First-principles data

AlAs (space group F$\bar{4}$3m, no. 216), relaxed [100] tensile loading at a fixed hydrostatic pressure of −2 GPa, stress and strain measured from equilibrium at that pressure by r2SCAN meta-GGA → distance between the Al-As neighbours that the load stretches most (at 12.5% tensile strain) 2.543 Å, distance between the Al-As neighbours that the load stretches most (at 15% tensile strain) 2.560 Å, distance between the Al-As neighbours that the load stretches most (at 17.5% tensile strain) 2.580 Å, distance between the Al-As neighbours that the load stretches most (at 20% tensile strain) 2.600 Å, distance between the Al-As neighbours that the load stretches most (at 22.5% tensile strain) 2.622 Å, distance between the Al-As neighbours that the load stretches most (at 25% tensile strain) 2.645 Å
Mo$_3$Si (space group Pm$\bar{3}$n, no. 223), palladium diffusing by the vacancy mechanism, substituting for Mo, as a complex with a vacant Mo site by r2SCAN meta-GGA → Bader charge of Pd (in the lowest state) -0.53 e, magnetic moment of Pd (in the lowest state) 0 μB, relaxation volume (in the lowest state) -6.3 Å³, shortest Pd-Si distance (in the lowest state) 2.54 Å, shortest Pd-Mo distance (in the lowest state) 2.75 Å
the reaction Mo(acac)3* → Mo(acac)2* + acac* on Mo(110) precovered with 24.0 B per nm², 1.75 nm² cell, acac: acetylacetonate by rev-vdW-DF2 (remark: the search may have missed a lower arrangement of the layer; DFT didn't follow the whole path) → Mo-O distance in the transition state (breaking bond) 2.06 Å, magnitude of the transition state's imaginary frequency (rigid slab) 35 cm-1, net Bader charge on the adsorbate in the transition state 0.02 e, zero-point correction to the forward barrier -0.04 eV
free-standing (101) slab of tetragonal (P42/nmc) ZrO$_2$ with 6 cation layers, indexed on a 3.6 × 3.6 × 5.2 Å cell, with 2 H2O taken up on each face, doped with 1 Ti for Zr per 45 Å² cell, dopants in the outermost cation layer by r2SCAN on r2SCAN+rVV10 geometries (remark: the same calculation in r2SCAN+rVV10 missed its lab check) → segregation energy from the film's middle (negative if favorable) -0.449 eV per Ti
hexagonal La$_2$O$_3$ (space group P$\bar{3}$m1, no. 164), Zr$_{La}$-Sr$_{La}$ associate, q = 0 by r2SCAN meta-GGA (remark: such values missed their lab check) → initial-state O 1s binding-energy shift from the perfect crystal (one atom 1.3 Å from the defect's centre) 0.18 eV, initial-state O 1s binding-energy shift from the perfect crystal (one atom 1.7 Å from the defect's centre) 0.26 eV, initial-state O 1s binding-energy shift from the perfect crystal (mean over 2 atoms 2.9 Å from the defect's centre) 0.31 eV, initial-state O 1s binding-energy shift from the perfect crystal (mean over 2 atoms 3.1 Å from the defect's centre) -0.16 eV, initial-state O 1s binding-energy shift from the perfect crystal (mean over 2 atoms 3.5 Å from the defect's centre) -0.08 eV, initial-state O 1s binding-energy shift from the perfect crystal (mean over 2 atoms 4.0 Å from the defect's centre) -0.16 eV
wurtzite AlN (space group P63mc), Mo on Al's site, net spin 2 μB at charge +1 and 1 μB at charge 0 by DD-r2SCAN + one-dimensional multiphonon theory with HSE06 coupling (remark: the spin is unsure; a lower electronic state was found; from an extrapolated curve; other routes probably dominate; depends on where the coupling is taken; such values missed their lab check badly, and real capture can be far faster) → direct multiphonon capture cross-section at 300 K (electron capture at charge +1) 7.7e-22 cm²
Si(110) with each topmost Si atom capped by a single H, band of the antisymmetric deformation of CH3 bonded to Si (6 modes per cell) at the reacting site after the step Si-H* + SiMe3(NMe2) → Si-SiMe3* + HNMe2, 1.3 nm² per periodic cell by r2SCAN+rVV10 (remark: not checked against measurements; the product may have lower forms) → infrared intensity (per cell, field normal to the surface) 4.0 km/mol
rearranged bare monoclinic ZrO$_2$(001) after adsorption of 2.8 HBr/nm², 1.07 nm² slab cell by RPBE//r2SCAN+rVV10 (remark: a rebuilt layer, which a real surface needn't reach) → shift of the vacuum level from the unmodified surface (against the potential deep in the slab) 0.14 eV
(101)-oriented alpha-cristobalite SiO$_2$ with 4.9 Q3 Si-OH surface sites per nm², band of the O-H stretch of OH bonded to Hf and Si (one mode per cell) at the reacting site after the step O-H* + HfCp(NMe2)3 → O-Hf(NMe2)3* + CpH, 1.6 nm² per periodic cell by r2SCAN+rVV10 (remark: not checked against measurements; the product may have lower forms) → infrared intensity (per cell, field normal to the surface) 7.8 km/mol
clean, dimerized Si$_{0.5}$Ge$_{0.5}$(100) with p(2x2) dimer buckling, Cl atom (in Cl5Si2; bonded to Si; Cl-Si 2.07 Å; one of 4 alike) of reacted Si2Cl6 (split into Cl5Si2 (on Ge) and Cl (on Si)), surface coverage 0.82 nm⁻² by r2SCAN ΔSCF on r2SCAN+rVV10 geometries (remark: its lab check passed, but had no case like this; one random arrangement of the alloy; other products may be lower) → core-level Cl 2p3/2 binding energy (from the vacuum level of the adsorbate-free surface, calibrated to one measured line) 204.74 eV
Ge(100)-(2×1):F with one F per dimer atom, etch step (*Ge)GeF3 + HCl(g) → *GeH + GeClF3(g) (HCl breaking the last Ge-Ge back bond; once the site has reacted with 2 F2), A$_{cell}$ = 1.28 nm² by HSE06-D3(BJ)//r2SCAN+rVV10 with a ωB97M-V cluster correction (remark: not checked against measurements) → adsorption energy before reaction (negative if bound) -0.34 eV
an extra Ir atom in amorphous Zr2Al2O7, charge -1, Fermi level at mid-gap, mean over cells' lowest sites by r2SCAN meta-GGA (remark: not checked against measurements; a learned potential made the glass) → solution energy (against bulk Ir) 4.45 eV, solution energy (against a free Ir atom) -2.65 eV
As vacancy in the interfacial region between HfO$_2$ and the Ga-terminated GaAs(001) substrate, site 4.7 Å inside GaAs from interface 1, where the upper (001) face of GaAs, terminated by cations, meets HfO$_2$, with 4 Ga nearest neighbours by HSE06 hybrid DFT (remark: one site in one model; a metastable level; the defect moves or rebonds away from this site; not converged with the cell's size; this method missed its lab check) → transition level above valence band of GaAs (-1/-2) 1.25 eV, transition level below conduction band of GaAs (-1/-2) -0.01 eV, transition level above valence band of amorphous HfO2 (-1/-2) 3.41 eV, transition level below conduction band of amorphous HfO2 (-1/-2) 2.14 eV, transition level above valence band of GaAs (-2/-3) 0.83 eV, transition level below conduction band of GaAs (-2/-3) 0.42 eV
adsorbed Si$_3$H$_8$ on the Ni-terminated δ-phase Ni$_2$Si(100) slab (lattice parameters b < a < c) with a preadsorbed Si coverage of 13.4 nm⁻², slab cell with a surface area of 1.05 nm² by RPBE//rev-vdW-DF2 (remark: the same calculation in rev-vdW-DF2 missed its lab check on clean surfaces) → adsorption energy (negative if bound) 0.34 eV
CH$_3$NH$_2$(ads) → CH$_2$NH$_2$(ads) + H(ads) on Si-terminated Mo$_5$Si$_3$(110) by harmonic transition-state theory on rev-vdW-DF2 (remark: this method missed its lab check on barriers) → log10 of the forward rate constant in s⁻¹ (200 °C) 3.7, log10 of the forward rate constant in s⁻¹ (300 °C) 5.2, log10 of the forward rate constant in s⁻¹ (400 °C) 6.2, log10 of the backward rate constant in s⁻¹ (300 °C, per site at unit coverages) 3.0, log10 of the reaction probability per collision from the gas (300 °C) -2.7
zircon (ZrSiO$_4$), Ir$_{Si}$ by r2SCAN with HSE06 band edges (remark: spin-orbit coupling matters here, and is left out; less sure for a partly filled d or f shell; a charge may not be stable; the host's gap may be too narrow) → transition level above valence band (-2/-3) 5.07 eV, transition level below conduction band (-2/-3) 1.38 eV
Ge-H bond cleavage of cluster GeH$_2$(SiH$_3$)-H (SiGe model) by HF$_2$⁻(aq) with NH$_4$⁺(aq), direct mechanism with no adduct intermediate, 3 additional explicit waters, preformed etchant complex at 1 mol/L by ωB97M-V/SMD//B3LYP-D4 (remark: this method missed its lab check; ωB97M-V's barriers for Ge and SiGe are far above those from measured etch rates) → Gibbs energy barrier at 25 °C (largest rise from the reactants or any minimum reached first) 131.4 kJ/mol, log10 of the Eyring rate per bond in s⁻¹ (25 °C, 1 mol/L of preassociated etchant) -10.2
α-Ga$_2$O$_3$ in space group R-3c with H on 1.04% of its O sites, N(H) = 6.5×10²⁰ cm⁻³, periodically doped with neutral impurities, r2SCAN cell parameters from before doping by r2SCAN meta-GGA (remark: not checked against measurements) → mean linear lattice strain if the cell were freed 0.140 %, lattice strain along c if the cell were freed 0.122 %, lattice strain perpendicular to c if the cell were freed 0.149 %, linear lattice strain per dopant density 2.16 Å³, theoretical change in the band gap from the dopants' lattice strain alone -0.047 eV
Ag diffusion along the Σ11 (113)[1-10] symmetric tilt grain boundary in fcc Rh by DFT (PBEsol) (remark: the same calculation in r2SCAN missed its lab check) → migration barrier of the pair of substitutional Ag and a vacancy on Rh sites (along [1-10]) 1.31 eV, migration barrier of the pair of substitutional Ag and a vacancy on Rh sites (along [33-2]) 2.19 eV
MgAl$_2$O$_4$ (space group Fd$\bar{3}$m, no. 227), cleavage along the (111) plane, spinel-type, cut at an interplanar gap of 0.58 Å giving Mg and Al terminations on the two faces by r2SCAN meta-GGA (remark: may depend on the slab's thickness) → largest atomic magnetic moment (rigidly separated, far apart) 0.38 μB
Mg substituting for Al at the coincidence interface of Al-terminated θ-CuAl2(001) with two sheets of graphene, one solute atom per 1.08 nm², matched at 3:20 surface cells, rotated by 15°, graphene strained by 3.5% and -0.4% by rev-vdW-DF2 (remark: the same calculation in r2SCAN missed its lab check; an idealized interface, with no sites tried inside the graphene) → Rice-Wang change in the work of separation per solute atom (negative if embrittling) (solute on the CuAl2 fracture surface) 0.01 eV
polar orthorhombic (Pca21) HfO2 with Y on 9.38% of the cation sites and V on 9.38% of the cation sites, stress-free, one quasi-random Hf26Y3V3O64 cell, uniform polarization reversal through the tetragonal structure by r2SCAN+rVV10 (remark: this method missed its lab check; real films switch at far lower fields) → intrinsic coercive field from the path's steepest slope (forward) 25.4 MV/cm, intrinsic coercive field from the path's steepest slope (backward) 15.4 MV/cm
amorphous In2O3, O atom (bonded to 3 In at 2.02 to 2.12 Å), defect-free, quenched sample 7 by r2SCAN with semicore states (remark: such values missed their lab check; a learned potential made the glass) → quadrupole coupling C_Q of ¹⁷O 5.32 MHz
missing O atom near the interface of a Si$_4$O$_5$N$_2$ film on Si(001), 0.8 Å into the amorphous Si4O5N2 from interface 1, total charge 0, reaction: among the atoms of Si-Si + HF, a step that breaks F-H and forms Si-F and Si-H by r2SCAN+rVV10 (remark: one path at one site in one model; a more direct path may be much lower; an end point may not be fully relaxed; may include a change elsewhere in the stack; more than one step, with one saddle converged; not checked against measurements) → energy of the transition state relative to the neutral site alone and HF in the gas 0.25 eV